PtNi2Cu3 [Cm, monoclinic], (010)-oriented surface, 7.8 Å slab / DFT (r2SCAN) (remark: doubtful) / E_vac − E_F 4.49 eV
Ti2TaNi2Al5 [P4/mbm, tetragonal], (100)-oriented surface, 4.3 Å slab / DFT (r2SCAN) / E_vac − E_F 4.04 eV
W4MoS6Te4, Br incorporated on the S sublattice (site 2 of 6) in a sheet, on 1 of 18 sublattice sites / DFT (PBEsol) (remark: doubtful) / E_vac − E_F 3.54 eV
Y5Bi4Se [I4/m, tetragonal], (100)-oriented surface, 19.4 Å slab / DFT (r2SCAN) / E_vac − E_F 3.50 eV
BaPdZn2 [Cmcm, orthorhombic], (001)-oriented surface, 15.1 Å slab / hybrid DFT (HSE06) / E_vac − E_F 3.30 eV
SrPtGe [P213, cubic], (001)-oriented surface, 6.6 Å slab / DFT (PBEsol) / E_vac − E_F 3.44 eV
CaNbRh2 [P4/mmm, tetragonal], (110)-oriented surface, 4.4 Å slab / rev-vdW-DF2 / E_vac − E_F 3.71 eV
MgAgBi, (110) film, about 12 Å thick, with Au for the outermost Ag / DFT (PBEsol) / E_vac − E_F 4.11 eV
lautite (CuAsS) [Pnma, orthorhombic], (110)-oriented surface, 7.1 Å slab / DFT (PBEsol) / E_vac − E_F 4.79 eV
Mg3ZnIn [C2/m, monoclinic], (110)-oriented surface, 8.1 Å slab / DFT-LDA / E_vac − E_F 3.69 eV
Sc2Rh4ZnSn [R-3m], (10-10) surface, 6.4 Å film / hybrid DFT (HSE06) / E_vac − E_F 3.87 eV
Ni4AgS8 [F-43m, cubic], (001)-oriented surface, 4.8 Å slab / DFT (r2SCAN) / E_vac − E_F 5.81 eV
YCu2Si2 [I4/mmm], (100) surface, 7.9 Å film / DFT-LDA / E_vac − E_F 4.37 eV
Ti3Ir2In3 [P-62m], (10-10) surface, 6.3 Å film / DFT (PBEsol) / E_vac − E_F 4.36 eV
Au8Ag3Al2 [Cmmm, orthorhombic], (010)-oriented surface, 14.9 Å slab / r2SCAN+SOC (remark: doubtful) / E_vac − E_F 4.36 eV
Cu5Si [P-62m, hexagonal], (10-10)-oriented surface, 15.2 Å slab / DFT (PBEsol) / E_vac − E_F 4.58 eV
PtPdAgB [R3m, rhombohedral], (11-20)-oriented surface, 6.1 Å slab / DFT (PBEsol) / E_vac − E_F 4.93 eV
MnCoAlB2 [Amm2, orthorhombic], (010)-oriented surface, 5.8 Å slab / HSEsol / E_vac − E_F 4.93 eV
CoCu4Al5 [C2/m, monoclinic], (010)-oriented surface, 8.0 Å slab / hybrid DFT (HSE06) / E_vac − E_F 4.70 eV
In5Te2Se2S [R3m, rhombohedral], (11-20)-oriented surface, 6.2 Å slab / hybrid DFT (HSE06) / E_vac − E_F 4.53 eV
Au5Ag4Ge [P4/mmm, tetragonal], (101)-oriented surface, 5.7 Å slab / DFT (r2SCAN) / E_vac − E_F 4.72 eV
Ta2WMo8 [C2/m, monoclinic], (100)-oriented surface, 15.5 Å slab / DFT (r2SCAN) / E_vac − E_F 4.02 eV
MnNi3Ga2 [P-3m1, trigonal], (10-10)-oriented surface, 3.5 Å slab / DFT (PBEsol) / E_vac − E_F 4.56 eV
BaRh2Zn [R3m, rhombohedral], (11-20)-oriented surface, 10.9 Å slab / rev-vdW-DF2 / E_vac − E_F 3.37 eV
La2Sb [Pnma, orthorhombic], (001)-oriented surface, 21.0 Å slab / DFT (PBEsol) / E_vac − E_F 2.86 eV
Mg4Rh2PtAu [R-3m, rhombohedral], (10-10)-oriented surface, 5.1 Å slab / DFT (r2SCAN) / E_vac − E_F 3.95 eV
In5Sn6 [C2/m, monoclinic], (100)-oriented surface, 9.1 Å slab / DFT (r2SCAN) / E_vac − E_F 4.12 eV
Zr2Ag4Zn3 [Fmmm], (001) surface, 13.4 Å film / TASK / E_vac − E_F 4.05 eV
CuInSn [R-3m, rhombohedral], (11-20)-oriented surface, 8.9 Å slab / vdW-DF-cx / E_vac − E_F 4.12 eV
AuCuIn [I4mm], (110) surface, 9.6 Å film / MS-B86bl (remark: doubtful) / E_vac − E_F 4.40 eV
V3Ru3Ga2 [R3m], (11-20) surface, 10.5 Å film / hybrid DFT (HSE06) / E_vac − E_F 4.60 eV
Hf4RuRh3 [I4/mmm, tetragonal], (100)-oriented surface, 4.5 Å slab / DFT (PBEsol) / E_vac − E_F 4.01 eV